{"compound": "indium(II) selenide", "space_group": "R3m", "system": "gap: HSE06, wavelength: 2000, height: 310", "method": "r²SCAN with the gap of HSE06, with independent particles", "maximum refractive index over all polarization directions at a wavelength of 2000 nm": 2.98}
{"compound": "Ag₃HgBr₃ (silver mercury bromide)", "space_group": "C2/m", "method": "DFT-HSE06", "computed E_gap [eV]": 1.5}
{"compound": "RbAu3In4", "space_group": "P4/mmm", "method": "Ziman's formula (on r²SCAN's electron-phonon coupling, with PBEsol's spin-orbit correction)", "temperature coefficient of the phonon-limited resistivity at 300 K (r2SCAN, with any spin-orbit correction) [% per K]": 0.340}
{"compound": "EuPaS₄ (europium protactinium sulfide)", "space_group": "I4₁/amd", "method": "DFT-r2SCAN", "crystallographic density D_x [g/cc]": 6.06, "E_hull (compound itself excluded from the hull) [meV/atom]": 66, "cohesive energy E_c [eV per atom]": 5.28}
{"compound": "Sc₂Mo intermetallic", "space_group": "I4/mmm", "method": "DFT-r2SCAN", "mean atomic volume [A^3/atom]": 21}
{"compound": "BaHg intermetallic", "space_group": "Pm3̄m", "method": "the Boltzmann equation for a metal (on r²SCAN's electron-phonon coupling, with PBEsol's spin-orbit correction)", "electron λ_mfp (300 K, r2SCAN, any SOC correction applied) [nm]": 6.3, "intrinsic (phonon-limited) resistivity ρ at 300 K [μΩ-cm]": 27.37, "line resistivity at 8 nm linewidth and 300 K (square cross-section, r2SCAN with any spin-orbit coupling correction) [μΩ-cm]": 38.9, "Drude relaxation time at 300 K (r2SCAN, with any spin-orbit correction) [fs]": 8.7, "maximum-to-minimum directional resistivity ratio from r2SCAN with any spin-orbit coupling correction": 1.00, "phonon-limited resistivity at 300 K along the most conductive direction (r2SCAN, with any spin-orbit correction) [μΩ-cm]": 27.37}
{"compound": "VFe₄Co intermetallic", "space_group": "P3m1", "method": "DFT-r2SCAN", "mean atomic volume [A^3/atom]": 12}
{"compound": "Ba₃Y₂O₆ (barium yttrium oxide)", "space_group": "I4/mmm", "system": "(101) facet", "method": "DFT-r2SCAN", "specific surface energy [J/m2]": 0.7}
{"compound": "Pd4As3Se5", "space_group": "R3", "method": "r²SCAN+rVV10", "modulus of rigidity (G) [GPa]": 36, "tensile modulus [GPa]": 97}
{"compound": "Y2MnFeO6", "space_group": "P21/c", "method": "DFT-r2SCAN", "mean atomic volume [A^3/atom]": 11}
{"compound": "Co2MnPb", "space_group": "Fm-3m", "method": "DFT-PBEsol", "mean current spin polarization ⟨P⟩ (e-ph scattering only) [%]": 57, "highest spin polarisation of the phonon-limited conductivity along any direction [%]": 57, "absolute value of the average spin polarisation of the phonon-limited current [%]": 57, "electron-phonon resistivity at 300 K along the direction of highest conductivity [μΩ-cm]": 7.65}
{"compound": "bismuth magnesium titanate", "space_group": "R3", "method": "DFT-r2SCAN", "crystallographic density D_x [g/cc]": 7.72, "E_hull (compound itself excluded from the hull) [meV/atom]": 14, "cohesive energy E_c [eV per atom]": 5.05}
{"compound": "Ni₃RhZn₄ intermetallic", "space_group": "Pmmm", "system": "(001) facet, no spin", "method": "DFT-r2SCAN", "specific surface energy [J/m2]": 1.9}
{"compound": "ZnCuAgSiTe₄", "space_group": "I4̄", "method": "DFT-r2SCAN", "ion-clamped dielectric constant (r²SCAN)": 10.80}
{"compound": "Sc₃As₂S", "space_group": "Immm", "method": "DFT-r2SCAN", "product λ⟨ω²⟩ of EPC constant and mean square phonon frequency in r2SCAN, with any SOC correction [meV²]": 155, "logarithmically averaged phonon energy ħω_log [meV]": 24.7}
{"compound": "Zr₃Cu₂O (zirconium copper oxide)", "space_group": "P4₁32", "system": "(210) facet", "method": "r²SCAN+rVV10", "specific surface energy [J/m2]": 1.9}
{"compound": "HoZnIn₅ intermetallic", "space_group": "P4/mmm", "method": "r²SCAN+rVV10, with independent particles", "193 nm k value of the film": 2.02, "n_film(193 nm)": 0.37, "thickness giving an optical density (OD) of 3 at a wavelength of 193 nm [nm]": 59}
{"compound": "HfFe₆Ge₆ (hafnium iron germanide)", "space_group": "P6/mmm", "system": "transition: Néel", "method": "r²SCAN disordered spins", "MFA antiferromagnetic ordering temperature T_N from disordered magnetic moments [K]": 1867}
{"compound": "ScVO₈Se₂", "space_group": "P2₁/c", "expt.": "density = 3.647 g/cm³ (β, calculated from X-ray cell)", "method": "DFT-HSE06", "computed min. direct gap [eV]": 4.07, "crystallographic density D_x [g/cc]": 3.54, "E_hull (compound itself excluded from the hull) [meV/atom]": 7}
{"compound": "HfSi₂O₆", "space_group": "C2/c", "method": "Slack's formula on r²SCAN's elastic constants", "phonon thermal conductivity at T = 300 K (Slack model) [W/(m·K)]": 7.3}
{"compound": "MgSb₄Te₇", "space_group": "P3̄m1", "method": "phonons at Γ and the response to a field (r²SCAN+rVV10)", "ε_s (AMSET input)": 102.8, "effective polar-optical-phonon (POP) energy [meV]": 18}
{"compound": "Fe₃Sr₃SbSi₂O₁₄", "space_group": "P321", "method": "r²SCAN+U", "crystallographic density D_x [g/cc]": 4.45, "E_hull (compound itself excluded from the hull) [meV/atom]": -2}
{"compound": "CuMg(SO4)2", "space_group": "P21/c", "method": "Boltzmann equation in r²SCAN+U", "remark": "without scattering by spins", "ratio of κ_ph along the most conductive direction to that along the least conductive (300 K, Boltzmann equation, r²SCAN+U)": 1.63, "minimum over directions of the lattice thermal conductivity κ_l at 300 K from Boltzmann transport using r2SCAN with a Hubbard U correction [W/(m·K)]": 2.80, "κ_l,avg at T = 300 K from r²SCAN+U [W/(m·K)]": 3.96}
{"compound": "Nd2MgO4", "space_group": "Pnma", "method": "DFT-r2SCAN", "bulk modulus K [GPa]": 84}